Simulation summary

r2SCAN+rVV10//rev-vdW-DF2 predicts that N(CH3)2(ads) → CH3NCH2(ads) + H(ads) on Si-terminated Mo5Si3(110) (remark: the same calculation in rev-vdW-DF2 missed its lab check) has an energy barrier for the surface reaction from the adsorbed initial state of 1.46 eV.
HSE06-D3(BJ)//r2SCAN+rVV10 predicts that the reaction O-H* + O-Al(NMe2)2* → (O)2Al(NMe2)* + HNMe2 (later ligand exchange; following O-H* + Al(NMe2)3 → O-Al(NMe2)2* + HNMe2; the grafted Al is bonded to one O and one OH of the surface) on (0001) surface of α-Al2O3, hydroxylated with 15.3 bridging OH per nm² (slab area 1.37 nm² per cell) (remark: not checked against measurements) has a reaction energy ΔE with the products at infinite separation of 0.40 eV, a reaction energy to the separated products, at the best site found of -0.38 eV, a ΔE_rxn to the adsorbed products, prior to product desorption of -0.35 eV and a desorption energy of the gaseous byproduct of 0.74 eV.
r2SCAN on r2SCAN+rVV10 geometries gives the reaction In-O + H2 → In-H + H-O of one molecule with one In-O bond in In2O3 in the amorphous state (at one representative 2.23 Å In–O bond, attacked In coordinated by 6 O, leaving O by 4 In at 101°, 103° and 114° to that bond) (remark: barely checked against measurements; a learned potential made the glass; other bonds change too; probably about 0.2 eV too low, to judge by coupled cluster on molecules; the search is unsure in glasses with a metal; reducing the cations instead may be far more favourable) an activation energy relative to the molecule's lowest-energy state next to the bond of 0.56 eV.
r2SCAN+rVV10 gives the band of the antisymmetric C-H stretch of CH3 bonded to O (4 modes per cell) at the reacting site after the step O-Hf(OMe)3* → O-HfH(OMe)2* + H2C=O (earlier: Hf(OMe)4 monomer binds at O-H and loses OMe as MeOH) on (101) surface of α-cristobalite SiO2 with 4.9 Q³ silanols/nm² (supercell cross-section 1.6 nm²) (remark: such values missed their lab check in r2SCAN+rVV10; the product may have lower forms) an intensity-weighted harmonic frequency ΣI_iω_i/ΣI_i of 3076 1/cm, an anharmonic frequency (Morse estimate) of 2945 1/cm and a vibrational wavenumber in the harmonic approximation with hydrogen exchanged for deuterium of 2282 1/cm.
DFT-r2SCAN gives diffusion of interstitial S in TiAl3 intermetallic (I4/mmm, No. 139) (S adjacent to 4 Al and 1 Ti at the highest saddle of the three-dimensional diffusion path, with host Al shifted out of lattice positions) a nearest S–Al separation of 2.11 Å, a nearest S–Ti separation of 2.39 Å, a distance from S to the nearest ideal Al lattice site (vacant) of 1.13 Å and a S jump distance of 1.70 Å.
PBEsol + Landauer transport predicts that S at the Σ5 (210)[001] symmetric tilt grain boundary in bcc W (substituting for W, 1.11 solute atoms per nm²) (remark: the same calculation in r2SCAN missed its lab check on pure metals' clean boundaries; may not be converged) has a segregation-induced change in GB specific resistance of -0.030 fΩ m², an areal resistance of 1.30 fΩ m², an average probability of electron reflection of 54.9 % and a specific Landauer conductance (per unit area) of 0.4216 ×10¹⁵ S/m².
DFT-HSE06 gives the (V_O + H) complex near the SiO2/4H-SiC interface, polar faces (3.1 Å inside the amorphous SiO2 layer from interface 1, which it forms with the Si face ((0001)) of 4H-SiC) (remark: one site in one model; the passivant doesn't stay bonded at the defect; this method missed its lab check) a Fermi contact coupling of 29Si at the atom carrying the most spin, charge state +2 of -1177.2 MHz.
DFT-r2SCAN gives platinum silicide (PtSi) (Pnma, No. 62) (MnP structure with b < a < c, sheared on the (010) plane in the [100] direction, remaining stresses relaxed to zero) (remark: in r2SCAN the structure is unstable, or nearly so, even before it's strained; the structure may change to another form before the highest stress) a bond distance r_Pt–Si (bond with the largest elongation, shear strain 30.6%) of 3.544 Å, a bond distance r_Pt–Si (bond with the largest elongation, shear strain 31.5%) of 3.575 Å, a bond distance r_Pt–Si (bond with the largest elongation, shear strain 35%) of 3.687 Å, a bond distance r_Pt–Si (bond with the largest elongation, shear strain 38.5%) of 3.787 Å and a bond distance r_Pt–Si (bond with the largest elongation, shear strain 42%) of 3.878 Å.
rev-vdW-DF2 gives the band of the C-C stretch of CH3 bonded to C (mixed with the rock of CH3 bonded to C; the higher in wavenumber of 2 such; one mode per cell) at the reacting site after the step Si-H* + Ru(EtCp)(dmpd) → Si-Ru(EtCp)* + Hdmpd (dmpd = 2,4-dimethylpentadienyl) on H/Si(100)-(2×1) at 1 ML coverage (one H on each dimerized Si) (supercell cross-section 1.2 nm²) (remark: not checked against measurements; the product may have lower forms) an IR intensity per cell from the dynamic dipole normal to the surface of 0.1 km/mol.
ωB97X-D3(BJ) gives the gas-phase protonolysis TS for Si(CH3)4 + CH3SH → Si(CH3)3(SCH3) + CH4 (S = 0 pathway) an imaginary frequency magnitude of 886 1/cm, a Si–H bond length (additional bond between the reactants) of 1.81 Å, a Si-H MBO (additional reactant–reactant bond) of 0.18 and a Hirshfeld charge of the first reactant fragment of 0.20 e.
PBEsol on rescaled r2SCAN geometries predicts that (100) cleavage through a layer of substitutional Ta on Cu sites in Cu (Fm-3m, No. 225) (Γ_Ta = 3.92 nm⁻² (1 per 4 primitive 2D cells), cell charge q = 0, cleaved between atomic planes spaced by 1.79 Å) (remark: not checked against measurements) has a Griffith work of fracture after relaxation (both fracture surfaces together) of 3.98 J/m².
DFT-r2SCAN gives an O atom (bonded to 3 In and 1 Zn; 1.79 Å from the defect) at interstitial H (charge +1; as a hydroxyl; nearest metals In at 2.3 Å, In at 2.5 Å, In at 2.6 Å, Zn at 2.7 Å and In at 2.8 Å) in amorphous indium gallium zinc oxide with an atomic ratio of In:Ga:Zn = 3:2:1 (remark: not checked against measurements; a learned potential made the glass; without the cell's charged background, about 0.2 eV higher per unit of positive charge; with the core hole its sign may differ) an initial-state chemical shift of the O 1s binding energy from its mean in the defect-free film of 0.04 eV and an initial-state O 1s core-level binding energy shift relative to the same atom in the defect-free structure of 0.19 eV.
HSE06 on r2SCAN geometries predicts that an O atom (bonded to 3 In and 1 Ga; 2.78 Å from the defect) at an O vacancy holding two H (charge 0; as two H on metals; the missing O was bonded to 2 In, 1 Ga and 1 Zn; nearest metals In at 2.0 Å, In at 2.2 Å, Ga at 2.3 Å, Zn at 2.8 Å and Ga at 3.3 Å) in amorphous In-Ga-Zn oxide (In:Ga:Zn = 3:1:2) (remark: such values missed their lab check; a learned potential made the glass; includes a lasting rearrangement of the glass) has a NQCC C_Q for ¹⁷O of -2.92 MHz.
RPBE on rescaled rev-vdW-DF2 geometries gives outward diffusion of Cl at the Ru(0001) surface (1.7 Cl atoms/nm², from its most stable site 2.15 to 4.3 Å deep to that on the surface) (remark: not checked against measurements; metastable, as a structure with a displaced host atom lies over 1 eV lower; the saddle leads to a state with a displaced host atom; not the effective barrier, as the route passes a lower minimum that would trap the atom) an E_TS − E_IS without zero-point energy of 0.10 eV.
PBEsol on HSE06 geometries predicts that Mg at the Si position next to P at the C position in 4H-SiC (4H polytype, charge +1, spin 1, on the quasi-cubic site of C and the quasi-cubic site of Si, about Cs symmetry, nucleus: P with 3 Si at 2.14 to 2.16 Å and 1 Mg at 2.36 Å, part of the defect, 3.19 Å from the atom with the most spin) has a spin density integrated over the atom's Voronoi cell of 0.097 electrons.
DD-PBE0 on HSE06 geometries gives B on In's site next to interstitial H in zinc-blende InP (F-43m) (charge 0, spin 1/2, about C3v symmetry) (remark: this charge is never the stable one) a total boron spin population of 0.13 electrons, a total hydrogen spin population of 0.12 electrons, a total indium spin population of 0.09 electrons and a total phosphorus spin population of 0.66 electrons.
DD-PBE0 on HSE06 geometries gives N on O's site next to S on O's site in monoclinic HfO2 (P21/c) (charge 0, spin 1/2, on the O site with 4 Hf at a mean 2.20 Å and the O site with 3 Hf at a mean 2.08 Å, about C1 symmetry, nucleus: O with 4 Hf at 2.14 to 2.30 Å, 5.36 Å from the atom with the most spin) (remark: this charge is never the stable one) a ¹⁷O hyperfine coupling (A_xx + A_yy + A_zz)/3 of -6.40 MHz, an axial component of the ¹⁷O hyperfine tensor, (A∥ − A_iso)/2 of -2.11 MHz and a spin density integrated over the atom's Voronoi cell of 0.016 electrons.
DFT-r2SCAN predicts that an O atom (bonded to 2 Ga and 1 Zn; 3.54 Å from the defect) at interstitial H (charge -1; as a hydroxyl; nearest metals Ga at 2.3 Å, Ga at 2.4 Å, Ga at 2.6 Å, Zn at 2.7 Å and Ga at 3.1 Å) in amorphous Ga-Zn oxide (Ga:Zn = 5:1) (remark: such values missed their lab check; a learned potential made the glass; metals trap two of the electrons) has a NQCC C_Q for ¹⁷O of 4.64 MHz and an EFG asymmetry parameter η of 0.17.
transition-state theory on RPBE with r2SCAN+rVV10's prefactor gives a single Zn adatom at a triangular-microfacet step edge (B step) on the (111) face of Au (remark: the same calculation in r2SCAN+rVV10 missed its lab check on barriers; only a scale, as the barrier is under 3 kT) a hopping rate per path along the step edge, at its foot, at 25 °C of 1.7e+11 s⁻¹, a hopping rate per path along the step edge, at its foot, at 100 °C of 2.8e+11 s⁻¹, a hopping rate per path along the step edge, at its foot, at 250 °C of 4.9e+11 s⁻¹ and a hopping rate per path along the step edge, at its foot, at 400 °C of 6.6e+11 s⁻¹.
PBEsol on r2SCAN geometries gives In at the Al position in Ru2Al3 intermetallic (I4/mmm, No. 139) (lowest of the nonequivalent sites, elemental-reference or zero-vacancy-energy bounds for the rich limits, equilibrium with other compounds disregarded) (remark: not checked against measurements) a defect formation energy of dissolved In, Ru-rich chemical potentials, bulk In reference of 0.47 eV and a defect formation energy of dissolved In, Al-rich chemical potentials, bulk In reference of 1.58 eV.
r2SCAN+rVV10 gives the etch step (*O)Si(OH)3 + H2O(g) + H2O(g) → *OH + H2O(g) + Si(OH)4(g) (H2O breaking the last Si-O back bond, with a second H2O as the proton's relay; once the site has reacted with 2 H2O) on non-crystalline Si2N2O with functional groups at areal densities of 1.7 nm⁻² (NH2), 3.4 nm⁻² (OH) and 3.4 nm⁻² (NH) (Si center with Si-O distances of 1.62, 1.62, 1.63 and 1.63 Å before reaction, 1.62 Å bond cleaved, 1.18 nm² simulation cell) (remark: this method missed its lab check on barriers; a higher saddle may lie on the way; its edge-sharing tetrahedra may be unusually reactive; one patch of a glass that a learned potential made; one site of one small amorphous model; the surface is metastable, as it has a lower form) a reaction barrier measured from the adsorbed initial state of 0.96 eV, a TS energy relative to isolated reactants of -0.27 eV, an activation energy of the reverse reaction starting from the adsorbed products of 0.57 eV and an overall reaction barrier, taken as the greatest climb from any state to a later one on the energy profile including desorption of 2.11 eV.
DFT-r2SCAN gives a Ga atom (bonded to 5 O and 1 H; to 5 O without the defect; 1.85 Å from the defect) at interstitial H (charge -1; as H on metal; nearest metals Zn at 1.8 Å, Ga at 1.8 Å, Zn at 2.2 Å, Zn at 2.5 Å and Zn at 2.7 Å) in amorphous In-Ga-Zn oxide (In:Ga:Zn = 1:1:4) (remark: not checked against measurements; a learned potential made the glass; usually not the lowest form at this charge; without the cell's charged background, about 0.2 eV higher per unit of positive charge; with the core hole its sign may differ) an initial-state chemical shift of the Ga 1s binding energy from its mean in the defect-free film of 0.16 eV and an initial-state Ga 1s core-level binding energy shift relative to the same atom in the defect-free structure of -0.01 eV.
ωB97X-D3(BJ) gives gaseous CoCp(CO)(OH2) (name: aqua(carbonyl)(cyclopentadienyl)cobalt) (remark: a ground state's spin is unsure) an integrated spin density on the CO ligand (Hirshfeld partitioning) of -0.07 and a Hirshfeld spin (n_α − n_β) on the aqua ligand of 0.05.
rev-vdW-DF2 predicts that CH3CN adsorbed on Si-terminated CoSi2(111) precovered with 2.7 Co per nm² (1.12 nm² cell) has a minimum bond length from adsorbed-species carbon to surface cobalt of 1.90 Å, a minimum bond length from adsorbed-species nitrogen to surface silicon of 1.75 Å, a minimum bond length from adsorbed-species nitrogen to surface cobalt of 2.03 Å, a C–H bond length in the adsorbate of 1.10 Å, a d_C–C of the adsorbed species of 1.51 Å and a C–N bond length in the adsorbate of 1.29 Å.
ωB97M-V//ωB97X-D3(BJ) gives the product complex of the gas-phase ligand exchange Pt(CH3)2(cod) + Al(C2H5)3 → Pt(C2H5)(CH3)(cod) + Al(C2H5)2(CH3) (singlet; cod: 1,5-cyclooctadiene) (remark: not checked against measurements) an enthalpy at 298 K with respect to the infinitely separated reactants of -62.3 kJ/mol.
DFT-r2SCAN predicts that Mg at the Ge position in alpha-quartz GeO2 (P3_121, No. 152) (lowest-energy configuration for each charge state) (remark: not checked against measurements) has a transition level ε(-/2-) measured from the VBM of 2.11 eV, a d(E_T − E_V)/dp, -1/-2 level of -9 meV/GPa and a pressure coefficient of the energy separation from the (-1/-2) level up to the CBM of 50 meV/GPa.
r2SCAN+rVV10 predicts that the reaction S-S + HCl → S-Cl + H-S of one molecule with one S-S bond in amorphous GeS2 (at one 2.06 Å bond picked for a low product, with the attacked S bonded to 1 S and 1 Ge, and the leaving S to 1 S and 1 Ge at an angle of 114° to the bond) (remark: a learned potential made the glass) has a zero-point energy correction to the pre-reaction complex energy (relative to the free gas and the empty glass) of 0.03 eV, a change in zero-point energy from the isolated gas molecule and empty glass to the transition state of 0.05 eV and a change in zero-point energy on reaction (from the free molecule and the empty glass) of 0.06 eV.
DFT-r2SCAN predicts that ZnO (P63mc) with P on 2.78% of the Zn sites (1.2×10²¹ cm⁻³) (periodic array of neutral dopants, at the undoped r2SCAN lattice, site symmetry m, no spin-orbit coupling) (remark: not checked against measurements; another form is close in energy, and other methods may prefer it) has a calculated mean in-gap impurity-band position ⟨E_IB⟩ − E_VBM of 0.50 eV, a calculated offset from the valence band maximum to the bottom of the in-gap dopant band of 0.26 eV, a calculated E_max(in-gap impurity band) − E_v of 0.58 eV, an in-gap impurity band filling of 100 %, a P contribution to the impurity band in the band gap of 20 % and a contribution from the neighbours of P to the impurity band in the band gap of 55 %.
LC-ωPBE-D3(BJ)/SMD//B3LYP-D4 gives the reaction of the H2F3⁻ anion with Si(OSiH3)(OH)F–OSiH3 (model compound for SiO2) that cleaves the Si–O linkage in water (3 additional explicit water molecules, 1 M etchant, associative mechanism) (remark: this method missed its lab check; in ωB97M-V/SMD it lies below a neighboring minimum, so is no barrier from that side) a Gibbs free energy of the second transition state (H transfer) relative to the separated reactants at 25 °C of 38.6 kJ/mol.
HSE06-D3(BJ)//r2SCAN+rVV10 gives the ligand transfer F* + Ga(CH3)3 → CH3* + GaF(CH3)2, which hands CH3 to a top Zr atom (originally bonded to 5 F and 3 O) on fluorinated m-ZrO2(-111), F areal density 18.0 × 10¹⁴ cm⁻² (1.33 nm^2 surface supercell) (remark: not checked against measurements; the starting site has a lower form; the surface is metastable, as it has a lower form) an adsorption energy before reaction (negative if bound) of -0.63 eV, a net reaction energy including product desorption, relative to the separated reactants of 0.89 eV, an energy of the adsorbed product state with respect to the separated reactants of -0.60 eV and a desorption energy of the product molecule of 1.49 eV.
DFT-HSE06 predicts that one added water molecule (whole or as two hydroxyls) in amorphous In-Ga oxide (In:Ga = 1:5) (at a site beside a void where it rests at charge 0 as two hydroxyls, with O bonded to Ga at 1.92 Å, In at 2.15 Å, and O bonded to Ga at 1.95 Å, In at 2.18 Å, Fermi level at the conduction band minimum, against water vapour) (remark: a learned potential made the glass; not checked against measurements, and a related check on crystals missed; without dispersion; one site in one model; includes a lasting rearrangement of the glass) has a formation energy of the defect in the 0 charge state of -0.63 eV.
PBEsol on rescaled r2SCAN geometries gives B bound to the V vacancy in vanadium carbide (VC) (Fm-3m, No. 225) (B in 4-fold C coordination, displaced host C, vacancy-formation cost included, B sourced from B2H6 → H2 release, removed V to elemental V) (remark: not checked against measurements; run without spin, though r2SCAN would give the crystal moments) a dissolution energy neglecting zero-point vibrations of 3.42 eV and a zero-point-corrected dissolution energy (zero-point term from r²SCAN) of 3.10 eV.